Simulation summary

Task: estimate the G0W0@r2SCAN result for MgAl$_2$SiN$_4$ in Pmn2$_1$.
Answer: calculated spin-orbit-corrected G0W0 minimum direct gap 6.56 eV and smallest vertical gap minus band gap by single-shot GW including spin-orbit effects 0.16 eV

Task: estimate the G0W0@r2SCAN result for alpha-LiSiON.
Answer: calculated spin-orbit-corrected G0W0 minimum direct gap 8.33 eV and smallest vertical gap minus band gap by single-shot GW including spin-orbit effects 0.00 eV

Task: estimate the G0W0@r2SCAN (with r2SCAN's spin-orbit coupling added) result for cesium strontium iodide in Cmcm.
Answer: calculated spin-orbit-corrected G0W0 minimum direct gap 6.03 eV and smallest vertical gap minus band gap by single-shot GW including spin-orbit effects 0.00 eV

Task: estimate the G0W0@r2SCAN (with r2SCAN's spin-orbit coupling added) result for BaSr$_2$O$_2$(O$_2$) in I4/mmm.
Answer: calculated spin-orbit-corrected G0W0 minimum direct gap 4.24 eV and smallest vertical gap minus band gap by single-shot GW including spin-orbit effects 0.00 eV

Q: What does G0W0@r2SCAN (with r2SCAN's spin-orbit coupling added) give for Ca3Al2Ge3O12 in Ia-3d?
A: The calculated spin-orbit-corrected G0W0 minimum direct gap is 6.82 eV and the smallest vertical gap minus band gap by single-shot GW including spin-orbit effects is 0.00 eV.

Task: estimate the G0W0@r2SCAN (with r2SCAN's spin-orbit coupling added) result for K$_2$NbSbO$_6$ in Fm$\bar{3}$m.
Answer: calculated spin-orbit-corrected G0W0 minimum direct gap 4.61 eV and smallest vertical gap minus band gap by single-shot GW including spin-orbit effects 0.05 eV

Task: estimate the G0W0@r2SCAN (with r2SCAN's spin-orbit coupling added) result for ordered CaSn$_{0.5}$Ge$_{0.5}$Te$_2$ in Cmmm.
Answer: calculated spin-orbit-corrected G0W0 minimum direct gap 0.63 eV and smallest vertical gap minus band gap by single-shot GW including spin-orbit effects 0.00 eV

Q: What does G0W0@r2SCAN (with r2SCAN's spin-orbit coupling added) give for Y2Ti2O5S2 in I4/mmm?
A: The calculated spin-orbit-corrected G0W0 minimum direct gap is 2.56 eV and the smallest vertical gap minus band gap by single-shot GW including spin-orbit effects is 0.00 eV.